Computed values

According to AM05, neutral Mo on the Nb site (Mo_Nb) in hexagonal MoNbN2 in P-6m2 (48-atom cell, from the pure elements) (remark: doubtful: it includes the strain energy of another functional's geometry) has an E_form of 1.69 eV.
At the MACE-MPA-0 (machine-learned potential) level, a neutral Ti vacancy defect (Vac_Ti) in tetragonal TiHfSr2O6 in I4/m (40-atom cell, from the pure elements) shows an E_form of 15.35 eV.
According to PET-OMat-S (machine-learned potential), a neutral Pd vacancy in half-Heusler HfPdSn in F-43m (24-atom cell, from the pure elements) has an E_form of 2.78 eV.
At the r2SCAN level, a neutral Cu interstitial in Sn2GeSi9 in P31m (36-atom cell, from the pure elements) shows an E_form of 1.46 eV.
At the PBE level, a neutral N vacancy defect (Vac_N) (next to 6 Ti) in trigonal SnTi2CN2 in P3m1 (24-atom cell, from the pure elements) (remark: doubtful: it includes the strain energy of another functional's geometry) shows an E_form of 3.57 eV.
At the PBE level, a neutral Hf vacancy in rutile HfO2 in P42/mnm (24-atom cell, Hf-rich) (remark: doubtful: it includes the strain energy of another functional's geometry) shows an E_form of 17.11 eV.
At the LDA level, a neutral Si self-interstitial (Si_i) in orthorhombic Ge3Si5 in Amm2 (under +4.5% of biaxial strain in the (001) plane, 32-atom cell, Ge-rich) (remark: doubtful: it includes the strain energy of another functional's geometry) shows an E_form of 2.54 eV.
According to PBEsol, a neutral Ti vacancy (site 1 of 7) in HfTi7Si8 in Pm (32-atom cell, from the pure elements) has an E_form of 3.59 eV.
At the MACE-MPA-0+D3(BJ) (machine-learned potential) level, a neutral Mg vacancy defect (Vac_Mg) in trigonal ZnMgSSe in P3m1 (36-atom cell, from the pure elements) shows an E_form of 4.26 eV.
According to PBE, neutral Sn on the Si site (Sn_Si) in orthorhombic SnSiO4 in Cmmm (under +1.5% of biaxial strain in the (010) plane ({110} on the underlying tetragonal axes), 24-atom cell, from the pure elements) (remark: doubtful: it includes the strain energy of another functional's geometry) has an E_form of 2.69 eV.
At the PBEsol level, neutral Ga on the Al site (Ga_Al) in trigonal AlGaInP3 in P3m1 (24-atom cell, from the pure elements) (remark: doubtful: it includes the strain energy of another functional's geometry) shows an E_form of 0.40 eV.
According to PBE, a neutral Al vacancy defect (Vac_Al) (next to 4 Cu and 4 Ni) in monoclinic Al3Cu2Ni in P2/m (24-atom cell, from the pure elements) has an E_form of 1.36 eV.